DFT results

formula & symmetry & case & theory & remark & highest-frequency Γ mode without LO–TO splitting [cm-1] \\
\hline
Cu1 Hf3 Zn2 & P4/mmm & - & MACE-MPA-0 (machine-learned potential) & without LO-TO splitting & 158 \\
Ba3Se2Te & P-3m1 & - & r2SCAN & without LO-TO splitting & 149 \\
spinel Sn3N4 & Fd-3m & - & PBEsol & without LO-TO splitting & 717 \\
Ag1 In1 Mg1 Ti1 & P4mm & - & HSE06 & without LO-TO splitting & 213 \\
In1 Sn1 & P4/mmm & -2% uniaxial strain along [100] & SevenNet-0 (machine-learned potential) & without LO-TO splitting & 47 \\
Nb2S & P4/nmm & - & r2SCAN+D3(BJ) & without LO-TO splitting & 323 \\
Al1 In2 & C2/m & on the lattice of In2Sn & PBEsol & without LO-TO splitting & 125 \\
ordered Mg0.6Zn0.4O & C2/m & +0.75% biaxial strain in the (010) plane & rigid-ion Morse (force field) & without LO-TO splitting & 655 \\
Nb1 O6 Pb2 Ti1 & P4/mmm & +2% biaxial strain in the (001) plane & CHGNet 0.3.0 (machine-learned potential) & without LO-TO splitting & 480 \\
Al3 Co1 Ru2 & P4/mmm & - & PBEsol & without LO-TO splitting & 387 \\
Au1 Ni1 Ru1 V1 & Pmmm & on the lattice of VRuPtAu & PET-OMat-S (machine-learned potential) & without LO-TO splitting & 185 \\
ordered LiIn0.5Al0.5SSe & P1 & - & r2SCAN & without LO-TO splitting & 426 \\